Simulation summary

According to PET-OMat-S+D3(BJ) (machine-learned potential), a (11-20)-oriented surface of AlBNP in P3m1, No. 156 (6.3-Å-thick slab) has a surface energy σ of 1.66 J/m2.
According to SG4, Ru5Ta in P-62m, No. 189 has a calculated band gap E_g of 0.00 eV.
According to DFT (r2SCAN), a slab model of the (110) surface of Ag2HfZr (approximately 7 Å thick, with Nb on the outermost Zr sites) has a work function of 4.15 eV.
According to DFT-PBEsol, the (11-20) surface of InGa4NAs4 in R3m (5.9 Å film) has a calculated E_g (direct) of 0.530 eV.